PdInSn2 intermetallic [P-3m1], (11-20) slab, slab thickness = 4.5 Å / PBEsol / density of states N(E) averaged over approximately EF ± 0.2 eV 0.524 states/eV per atom
magnesium zinc oxide (MgZnO2) [R-3m], (11-20) slab, slab thickness = 6.1 Å / PBE+D3(BJ) / electron affinity χ 3.80 eV
InGa5Te6 [Cm], sheet, 2 layers / r²SCAN+D4 / electron affinity χ 3.64 eV
Pt [Fm-3m], (110) surface, 12.5 Å film / MACE-MPA-0 (machine-learned potential) / surface energy γ 2.07 J/m² [lab value: Pt (Fm-3m): mean surface energy = 2.28 J/m² (at the melting point)]
As2Se3 (diarsenic triselenide) [C2/m], 2D sheet, 4L / LDA / calculated band gap 0.59 eV [lab value: bulk As2Se3 (amorphous): optical gap = 1.7 eV (optical absorption edge)]
titanium chromium bromide (TiCrBr6), 2D sheet / PBEsol / average distance from each atom to its closest neighbor 2.508 Å / thickness between the outermost atoms 2.899 Å / cell length a 6.435 Å / average distance between Br and its 2 nearest neighbours 2.520 Å
gallium aluminum phosphide (GaAl2P3) [Imm2], (010) slab, slab thickness = 17.5 Å / r²SCAN / IP 5.80 eV
Hf3Se5Te [Cm], 2D sheet, 1 layer thick / PET-MAD-S 1.6 (machine-learned potential) (remark: doubtful: it includes the strain energy of another functional's geometry) / heat of formation -1.43 eV atom⁻¹
Cs3RbBr2I2(10-10) slab [R-3m], slab thickness = 7.4 Å / PBEsol / surface energy γ 0.19 J/m²
Pb3SiGe4 [P-43m] / PBE / D_calc 6.509 g/cm3 / average distance from each atom to its closest neighbor 2.598 Å / cell length a 6.213 Å / average distance between Si and its 4 nearest neighbours 2.502 Å / average distance between Pb and its 4 nearest neighbours 2.759 Å
NiCu2Al intermetallic [F-43m], (110) slab, slab thickness = 8.1 Å / EAM (force field) / surface energy γ 1.40 J/m²
lead bismuth telluride (Pb2Bi2Te5) [Cm], Sn(Bi) (site 2 of 2), 1 out of 8 / PBEsol / cell length a 14.02 Å / b-axis lattice constant 6.313 Å / c-axis lattice parameter 9.892 Å / mean dopant-site bond length (CN = 6) 3.109 Å / relative change in volume per atom -0.966 %